Calculated properties

triclinic InBiTa2O8 in No. 2 | DFT-LDA (remark: doubtful: it includes the strain energy of another functional's geometry) | excess enthalpy over a mechanical mixture of P-1 BiTaO4 and P-1 InTaO4: 0.444 meV per atom